Simulation summary

Within r²SCAN, an orthorhombic Nd11Ir4In9(120) slab [Cmmm] is found to have a surface formation energy of 1.04 J/m².
a ullmannite-type IrSbSe(100) slab was studied in r²SCAN, where its surface formation energy equals 1.19 J/m².
Within r²SCAN, a hexagonal SmPt2Cu3(11-20) slab [P6/mmm] is found to have a surface formation energy of 1.62 J/m².
Within r²SCAN, a tetragonal HfPt8(301) slab [I4/mmm] is found to have a surface formation energy of 1.84 J/m².